According to r²SCAN, HfNb3Si2Ge2 (space group Pm) (+2.4% shear strain between [001] and [010]) has an average nearest-neighbor distance of 2.538 angstrom, a shortest Hf–neighbor distance in the first coordination shell of 2.634 angstrom and a longest Hf bond length in the first coordination shell of 2.773 angstrom. According to HSE06, InCsSe (space group P4/nmm, No. 129) (remark: doubtful) has a directionally averaged hole effective mass (harmonic mean) of 1.339 mₑ. According to PBEsol, AlRh2Ti (space group Fm-3m, No. 225) (in the TiCo2Al lattice) has a near-Fermi-level density of states (DOS, window half-width ≈ 0.2 eV) of 0.686 states/eV per atom, an average electron speed at the Fermi level of 3.191 10⁵ m/s, a polycrystalline shear modulus in the Voigt-Reuss-Hill approximation of 62.40 GPa, a modulus of elasticity (Hill average) of 177.8 GPa, an elastic stiffness constant C11 of 403.8 GPa and an elastic stiffness constant C12 of 385.7 GPa. At the r²SCAN level, LiNi5P (space group P4/mmm, No. 123) ([110] axis strained uniaxially by +4.5%) shows a lattice parameter a of 3.622 angstrom, a length of lattice vector c of 5.984 angstrom, a mass per unit volume of 7.014 g/cm^3, an average nearest-neighbor distance of 2.296 angstrom, a shortest Ni–neighbor distance in the first coordination shell of 2.218 angstrom and a longest Ni bond length in the first coordination shell of 2.613 angstrom. At the HSE06 level, Al3In5PSb7 (space group Pmm2, No. 25) shows a theoretical E_g of 0.61 eV. At the PET-MAD-S 1.6 (machine-learned potential) level, ZnNaAgSiTe4 (space group I-4, No. 82) shows an elastic stiffness constant C44 of 10.23 GPa, an isotropic Poisson ratio (VRH) of 0.356, an isotropic aggregate V_P of 3.276 km s⁻¹, an aggregate shear-wave velocity V_S of 1.547 km s⁻¹ and a Debye temperature from elastic constants of 164.4 K. According to PET-OMat-S (machine-learned potential), MoZrCN (space group P3m1, No. 156) has a ΔE_f of -0.42 eV per atom. According to LDA, Zn3CoLa (space group Pm-3m, No. 221) (pressure: 10 GPa) has a theoretical E_g of 0.00 eV.